Computed values

Formula  Case  Method  Remark  Result
Si-H bond oxidation by H2SO5 in water, with the Si(OSiH3)(SiH3)2-H cluster representing silicon's native oxide  microsolvated by 3 additional waters, 1 M etchant with its components preassociated, oxidation in a single step  ωB97M-V/C-PCM//B3LYP-D4  this method missed its lab check  Gibbs energy of activation at 25 °C taken as the largest increase from the reactants or any preceding minimum 130.9 kJ/mol; per-bond log10 TST rate (rate in s⁻¹) for 1 M preassociated etchant at T = 25 °C -10.1
Si–N bond cleavage by aqueous H2PO4⁻ in the silicon nitride cluster model Si(OH)3-NHSi(OH)3  with 3 extra explicit water molecules and 1 M etchant, via an associative route  ωB97M-V/C-PCM//B3LYP-D4  this method missed its lab check; ωB97M-V's Si-N barriers are far below those from measured etch rates  Gibbs energy of activation at 25 °C taken as the largest increase from the reactants or any preceding minimum 65.9 kJ/mol; decadic logarithm of the Eyring–Polanyi rate per bond in s⁻¹ at 25 °C with etchant at 1 mol dm⁻³ 1.2
OH⁻-mediated Si–P bond cleavage in Si(OH)3–PH2 in water, a cluster model of phosphorus-doped silicon  with 3 extra explicit water molecules and 1 M etchant, via an associative route  r2SCAN-D4/SMD//B3LYP-D4  this method missed its lab check  Gibbs energy of activation at 25 °C taken as the largest increase from the reactants or any preceding minimum 55.4 kJ/mol; decadic logarithm of the Eyring–Polanyi rate per bond in s⁻¹ at 25 °C with etchant at 1 mol dm⁻³ 3.1
aqueous oxidation of the Si-B bond of SiH2(OH)-BH3⁻ (a cluster model of boron-doped silicon) by peracetic acid with HF  microsolvated by 3 additional waters, 1 M etchant with its components preassociated, oxidation in a single step  PBE0-D3(BJ)/SMD//B3LYP-D4  this method missed its lab check; another of the molecules may react from a side branch more easily  Gibbs energy of activation at 25 °C taken as the largest increase from the reactants or any preceding minimum 80.1 kJ/mol; per-bond log10 TST rate (rate in s⁻¹) for 1 M preassociated etchant at T = 25 °C -1.2